Relaxed structures from a DFT study of SiH3 adsorbed on Rh(111) precovered with 2.5 Me-amd per nm²

They can include metastable forms and reference structures, such as a clean host or a free molecule. Learned potentials proposed many of the starting structures, and made any amorphous part.

A slab (C16H39N8Rh100Si), relaxed in rev-vdW-DF2 with the first 50 atoms held:
164
Lattice="13.4753 0 0 -6.7377 11.67 0 0 0 25" pbc="T T F"
Rh 0 1.556 6
Rh 2.695 1.556 6
Rh 5.39 1.556 6
Rh 8.085 1.556 6
Rh 10.78 1.556 6
Rh -1.347 3.89 6
Rh 1.348 3.89 6
Rh 4.043 3.89 6
Rh 6.738 3.89 6
Rh 9.433 3.89 6
Rh -2.695 6.224 6
Rh 0 6.224 6
Rh 2.695 6.224 6
Rh 5.39 6.224 6
Rh 8.085 6.224 6
Rh -4.043 8.558 6
Rh -1.347 8.558 6
Rh 1.348 8.558 6
Rh 4.043 8.558 6
Rh 6.738 8.558 6
Rh -5.39 10.892 6
Rh -2.695 10.892 6
Rh 0 10.892 6
Rh 2.695 10.892 6
Rh 5.39 10.892 6
Rh 1.348 0.778 8.2
Rh 4.043 0.778 8.2
Rh 6.738 0.778 8.2
Rh 9.433 0.778 8.2
Rh 12.128 0.778 8.2
Rh 0 3.112 8.2
Rh 2.695 3.112 8.2
Rh 5.39 3.112 8.2
Rh 8.085 3.112 8.2
Rh 10.78 3.112 8.2
Rh -1.347 5.446 8.2
Rh 1.348 5.446 8.2
Rh 4.043 5.446 8.2
Rh 6.738 5.446 8.2
Rh 9.433 5.446 8.2
Rh -2.695 7.78 8.2
Rh 0 7.78 8.2
Rh 2.695 7.78 8.2
Rh 5.39 7.78 8.2
Rh 8.085 7.78 8.2
Rh -4.043 10.114 8.2
Rh -1.347 10.114 8.2
Rh 1.348 10.114 8.2
Rh 4.043 10.114 8.2
Rh 6.738 10.114 8.2
Rh 4.052 2.33 10.349
Rh 12.116 2.33 10.345
Rh 6.738 7.004 10.338
Rh 10.792 0 10.373
Rh 1.342 2.349 10.371
Rh 6.74 2.338 10.4
Rh 9.418 2.338 10.405
Rh -0.005 4.668 10.375
Rh 2.683 4.664 10.375
Rh 5.401 4.662 10.371
Rh 8.085 4.665 10.374
Rh 10.764 4.663 10.369
Rh -4.039 7.017 10.367
Rh -1.337 6.998 10.371
Rh 1.335 7.004 10.373
Rh 4.037 7.014 10.374
Rh -5.377 9.331 10.365
Rh -2.69 9.338 10.376
Rh 0.004 9.344 10.361
Rh 2.703 9.322 10.372
Rh 5.388 9.34 10.368
Rh -4.032 11.667 10.37
Rh -1.345 11.661 10.408
Rh 1.357 11.666 10.367
Rh 6.731 11.66 10.375
Rh -0.011 1.563 12.504
Rh 2.679 1.57 12.5
Rh 5.349 1.582 12.524
Rh 10.802 1.566 12.518
Rh -1.367 3.883 12.502
Rh 4.039 3.896 12.507
Rh -2.7 6.228 12.494
Rh 2.717 6.231 12.504
Rh 5.396 6.235 12.495
Rh 8.081 6.255 12.497
Rh -1.35 8.525 12.506
Rh 1.346 8.538 12.511
Rh 6.748 8.549 12.493
Rh -5.409 10.91 12.496
Rh 2.742 10.861 12.535
Rh 8.07 1.602 12.645
Rh 0.003 6.215 12.643
Rh -4.054 8.567 12.64
Rh 5.393 10.89 12.647
Rh 1.343 3.905 12.653
Rh 6.742 3.923 12.666
Rh 9.432 3.908 12.651
Rh 4.055 8.556 12.651
Rh -0.08 10.842 12.663
Rh -2.745 10.899 12.664
Si 1.444 11.563 14.244
H 7.883 1.661 14.286
H -0.242 10.592 14.254
N 9.292 4.016 14.691
N 1.233 4.066 14.696
N 6.96 4.118 14.706
N 0.075 6.09 14.688
N -4.028 8.702 14.684
N 4.17 8.7 14.689
N 5.394 10.685 14.685
N -2.965 10.778 14.705
H 12.915 0.946 14.831
H 4.46 1.077 14.83
H 1.987 2.123 14.819
H -2.097 4.16 14.797
H 4.908 4.49 14.811
H 8.216 7.01 14.765
H 2.764 7.16 14.82
H -1.252 7.702 14.795
C 0.718 5.117 15.343
C 4.877 9.635 15.33
C -3.455 9.711 15.346
C 12.837 0.036 15.45
C 8.129 4.018 15.35
C 8.85 7.609 15.443
C 4.282 0.22 15.501
C 1.839 2.994 15.478
C 10.53 3.893 15.452
C 5.731 4.205 15.487
C -0.542 7.169 15.451
C 3.492 7.671 15.471
H -6.343 11.397 15.705
H 1.513 11.477 15.748
H 10.701 2.857 15.806
H 4.191 6.9 15.848
H 0.198 7.914 15.803
H 2.831 3.274 15.88
H -3.861 6.925 15.862
H 5.46 3.237 15.952
H -1.489 11.652 15.987
H 3.562 0.54 16.276
H 1.192 2.672 16.315
H 10.557 4.577 16.32
H 5.794 4.976 16.278
H -1.114 6.79 16.318
H 8.201 7.974 16.26
H 2.935 8.101 16.324
H 12.3 0.31 16.376
C 0.875 5.208 16.847
C 5.105 9.5 16.822
C 8.152 3.895 16.86
C -3.361 9.651 16.858
H 5.067 8.45 17.134
H 6.086 9.901 17.104
H 8.909 3.165 17.172
H 1.814 4.746 17.171
H 0.878 6.251 17.182
H -3.323 8.615 17.212
H -2.461 10.164 17.216
H 7.187 3.568 17.256
H 8.406 4.858 17.335
H -4.231 10.136 17.332
H 0.052 4.689 17.368
H 4.341 10.05 17.397

A slab (C16H39N8Rh100Si), relaxed in rev-vdW-DF2 with the first 50 atoms held:
164
Lattice="13.4753 0 0 -6.7377 11.67 0 0 0 25" pbc="T T F"
Rh 0 1.556 6
Rh 2.695 1.556 6
Rh 5.39 1.556 6
Rh 8.085 1.556 6
Rh 10.78 1.556 6
Rh -1.347 3.89 6
Rh 1.348 3.89 6
Rh 4.043 3.89 6
Rh 6.738 3.89 6
Rh 9.433 3.89 6
Rh -2.695 6.224 6
Rh 0 6.224 6
Rh 2.695 6.224 6
Rh 5.39 6.224 6
Rh 8.085 6.224 6
Rh -4.043 8.558 6
Rh -1.347 8.558 6
Rh 1.348 8.558 6
Rh 4.043 8.558 6
Rh 6.738 8.558 6
Rh -5.39 10.892 6
Rh -2.695 10.892 6
Rh 0 10.892 6
Rh 2.695 10.892 6
Rh 5.39 10.892 6
Rh 1.348 0.778 8.2
Rh 4.043 0.778 8.2
Rh 6.738 0.778 8.2
Rh 9.433 0.778 8.2
Rh 12.128 0.778 8.2
Rh 0 3.112 8.2
Rh 2.695 3.112 8.2
Rh 5.39 3.112 8.2
Rh 8.085 3.112 8.2
Rh 10.78 3.112 8.2
Rh -1.347 5.446 8.2
Rh 1.348 5.446 8.2
Rh 4.043 5.446 8.2
Rh 6.738 5.446 8.2
Rh 9.433 5.446 8.2
Rh -2.695 7.78 8.2
Rh 0 7.78 8.2
Rh 2.695 7.78 8.2
Rh 5.39 7.78 8.2
Rh 8.085 7.78 8.2
Rh -4.043 10.114 8.2
Rh -1.347 10.114 8.2
Rh 1.348 10.114 8.2
Rh 4.043 10.114 8.2
Rh 6.738 10.114 8.2
Rh 0.005 0.013 10.346
Rh 6.742 2.333 10.338
Rh 4.036 6.996 10.346
Rh 2.699 0.018 10.372
Rh 10.775 0.012 10.373
Rh 1.36 2.343 10.401
Rh 4.042 2.335 10.373
Rh 9.438 2.333 10.368
Rh 12.123 2.325 10.374
Rh -0.008 4.662 10.367
Rh 2.7 4.664 10.398
Rh 5.38 4.662 10.378
Rh 8.099 4.666 10.374
Rh 10.768 4.668 10.373
Rh -4.035 7.013 10.377
Rh -1.342 6.993 10.359
Rh 1.339 7.005 10.406
Rh 6.741 7.015 10.376
Rh -5.385 9.34 10.375
Rh -2.702 9.328 10.373
Rh 0 9.329 10.377
Rh 2.689 9.33 10.373
Rh 5.408 9.332 10.368
Rh -1.335 11.658 10.364
Rh 1.339 11.662 10.367
Rh -0.005 1.532 12.518
Rh 5.418 1.548 12.488
Rh 8.069 1.549 12.502
Rh -1.402 3.863 12.541
Rh 6.742 3.877 12.502
Rh -2.711 6.231 12.51
Rh 5.397 6.225 12.515
Rh 8.074 6.199 12.502
Rh 2.735 6.252 12.516
Rh -1.376 8.577 12.507
Rh 4.063 8.566 12.502
Rh -5.388 10.914 12.506
Rh -2.692 10.893 12.493
Rh 2.719 10.904 12.499
Rh 5.397 10.895 12.499
Rh 2.711 1.547 12.65
Rh 10.776 1.553 12.649
Rh 1.39 3.88 12.635
Rh -4.051 8.557 12.639
Rh 0.019 10.895 12.641
Rh 4.067 3.878 12.663
Rh 9.423 3.879 12.652
Rh -0.003 6.322 12.666
Rh 1.382 8.6 12.667
Rh 6.755 8.557 12.657
Si -0.134 4.644 14.241
H -0.173 6.631 14.239
H 1.528 3.976 14.279
N 2.87 1.63 14.692
N 10.616 1.663 14.689
N 4.086 3.624 14.701
N 9.501 3.712 14.692
N -4.183 8.552 14.684
N 6.962 8.59 14.699
N 1.41 8.85 14.712
N 0.111 10.787 14.683
H 1.534 0.021 14.787
H 11.91 0.028 14.821
H 5.495 0.706 14.776
H 4.955 5.52 14.824
H 8.858 5.696 14.818
H 2.499 7.068 14.812
H -2.115 8.856 14.789
H 4.907 8.93 14.822
C 3.54 2.585 15.345
C 9.974 2.64 15.336
C 8.131 8.5 15.343
C 0.802 9.856 15.349
C 6.2 0.181 15.441
C -2.937 8.512 15.441
C 2.204 0.584 15.461
C 11.182 0.56 15.457
C 4.715 4.676 15.492
C 8.953 4.813 15.474
C 2.088 7.825 15.5
C 5.735 8.632 15.486
H -0.238 4.64 15.745
H 6.925 0.934 15.811
H -2.679 7.489 15.777
H 3.675 11.491 15.757
H 5.668 4.345 15.949
H 7.942 4.59 15.867
H 5.475 7.645 15.915
H -3.816 11.525 15.885
H 2.936 8.231 16.081
H 1.396 7.304 16.188
H 1.58 0.997 16.275
H 4.048 5.054 16.29
H 9.613 5.092 16.317
H -2.961 9.185 16.319
H 5.79 9.373 16.305
H -1.117 11.461 16.298
H 11.722 0.909 16.356
C 3.683 2.502 16.85
C 9.775 2.53 16.834
C 8.134 8.326 16.848
C 0.88 9.959 16.859
H 9.682 1.482 17.141
H 3.594 1.471 17.206
H 4.658 2.89 17.172
H 8.869 3.058 17.15
H -4.456 7.772 17.18
H 7.247 7.776 17.182
H 1.038 11 17.171
H 1.691 9.353 17.272
H -0.063 9.619 17.32
H 10.627 2.965 17.384
H 2.906 3.102 17.353
H -5.34 9.301 17.364

A slab (C16H39N8Rh100Si), relaxed in rev-vdW-DF2 with the first 50 atoms held:
164
Lattice="13.4753 0 0 -6.7377 11.67 0 0 0 25" pbc="T T F"
Rh 0 1.556 6
Rh 2.695 1.556 6
Rh 5.39 1.556 6
Rh 8.085 1.556 6
Rh 10.78 1.556 6
Rh -1.347 3.89 6
Rh 1.348 3.89 6
Rh 4.043 3.89 6
Rh 6.738 3.89 6
Rh 9.433 3.89 6
Rh -2.695 6.224 6
Rh 0 6.224 6
Rh 2.695 6.224 6
Rh 5.39 6.224 6
Rh 8.085 6.224 6
Rh -4.043 8.558 6
Rh -1.347 8.558 6
Rh 1.348 8.558 6
Rh 4.043 8.558 6
Rh 6.738 8.558 6
Rh -5.39 10.892 6
Rh -2.695 10.892 6
Rh 0 10.892 6
Rh 2.695 10.892 6
Rh 5.39 10.892 6
Rh 1.348 0.778 8.2
Rh 4.043 0.778 8.2
Rh 6.738 0.778 8.2
Rh 9.433 0.778 8.2
Rh 12.128 0.778 8.2
Rh 0 3.112 8.2
Rh 2.695 3.112 8.2
Rh 5.39 3.112 8.2
Rh 8.085 3.112 8.2
Rh 10.78 3.112 8.2
Rh -1.347 5.446 8.2
Rh 1.348 5.446 8.2
Rh 4.043 5.446 8.2
Rh 6.738 5.446 8.2
Rh 9.433 5.446 8.2
Rh -2.695 7.78 8.2
Rh 0 7.78 8.2
Rh 2.695 7.78 8.2
Rh 5.39 7.78 8.2
Rh 8.085 7.78 8.2
Rh -4.043 10.114 8.2
Rh -1.347 10.114 8.2
Rh 1.348 10.114 8.2
Rh 4.043 10.114 8.2
Rh 6.738 10.114 8.2
Rh 12.117 2.323 10.344
Rh -1.352 7.005 10.35
Rh 1.348 7.014 10.346
Rh 2.696 0.009 10.355
Rh 1.342 2.349 10.369
Rh 4.048 2.348 10.373
Rh 6.741 2.323 10.354
Rh 9.418 2.338 10.409
Rh 0.012 4.661 10.372
Rh 2.695 4.675 10.37
Rh 5.377 4.662 10.376
Rh 8.08 4.661 10.372
Rh 10.766 4.657 10.363
Rh 4.045 7.021 10.376
Rh 6.749 6.992 10.37
Rh 9.418 6.995 10.373
Rh -5.366 9.32 10.381
Rh -2.692 9.341 10.365
Rh -0.019 9.337 10.407
Rh 2.699 9.327 10.376
Rh 5.392 9.334 10.374
Rh -1.343 11.667 10.391
Rh 1.355 11.662 10.37
Rh 4.056 11.666 10.376
Rh 6.728 11.656 10.376
Rh 2.662 1.549 12.49
Rh -0.007 1.555 12.51
Rh 5.362 1.582 12.501
Rh 10.802 1.567 12.517
Rh -1.339 3.887 12.499
Rh 6.7 3.906 12.503
Rh -2.668 6.195 12.462
Rh 0.004 6.233 12.505
Rh 2.687 6.247 12.503
Rh 5.382 6.229 12.501
Rh 1.33 8.53 12.524
Rh 6.757 8.548 12.499
Rh -5.403 10.89 12.502
Rh 2.738 10.867 12.539
Rh 4.02 3.897 12.645
Rh 8.08 6.224 12.636
Rh -4.023 8.562 12.609
Rh -1.381 8.554 12.626
Rh -2.74 10.934 12.604
Rh 8.065 1.637 12.663
Rh 1.346 3.894 12.651
Rh 9.447 3.915 12.664
Rh 4.046 8.555 12.653
Rh -0.07 10.861 12.663
Rh 5.395 10.884 12.658
H 7.729 1.874 14.231
Si 1.457 11.627 14.24
H -0.191 10.783 14.297
N -2.615 8.531 14.439
H -2.647 6.411 14.559
N -2.877 10.828 14.632
N 1.53 3.923 14.693
N 3.862 3.912 14.693
N 9.37 4.131 14.709
N 8.084 6.076 14.68
N 4.114 8.711 14.696
N 5.375 10.675 14.697
H -0.438 0.876 14.818
H 3.162 1.115 14.819
H -0.546 3.739 14.803
H 5.941 3.689 14.778
H 2.699 7.173 14.791
H 7.318 8.019 14.787
H 10.732 2.555 14.864
C -2.448 7.29 15.205
C -2.644 9.671 15.21
C 2.697 3.982 15.345
C 8.63 5.05 15.34
C 4.8 9.656 15.345
C 3.723 0.374 15.417
C 7.41 7.127 15.432
C 12.816 0.019 15.475
C 10.05 3.124 15.516
C 5.101 3.904 15.461
C 0.298 3.975 15.47
C 3.38 7.716 15.47
H 4.711 0.818 15.643
H -1.415 7.177 15.581
H 6.386 6.839 15.737
H 1.542 11.623 15.746
H 5.307 4.884 15.932
H 0.11 4.985 15.888
H 4.049 6.962 15.929
H -6.425 11.32 15.86
H 9.349 2.395 15.965
H -3.161 7.227 16.045
H 5.108 3.124 16.245
H 12.211 0.391 16.322
H 0.29 3.24 16.296
H 10.652 3.58 16.324
H 7.978 7.431 16.332
H 2.76 8.176 16.261
H 3.167 0.204 16.355
C -2.39 9.58 16.694
C 8.424 4.918 16.835
C 2.674 4.125 16.852
H -1.577 8.872 16.9
C 4.937 9.582 16.852
H 8.308 3.862 17.115
H -2.104 10.551 17.109
H 3.639 4.453 17.249
H 1.915 4.858 17.158
H 7.529 5.455 17.167
H 4.778 8.564 17.222
H -3.282 9.222 17.237
H 5.937 9.906 17.167
H 2.416 3.168 17.335
H 4.204 10.24 17.349
H 9.286 5.312 17.4
